PBEsol run on Zr2V2WRe (C2/m, No. 12) finished: distance from vanadium to the closest atom in its first coordination shell = 2.598 Å, maximum distance from V to its first-shell neighbors = 2.623 Å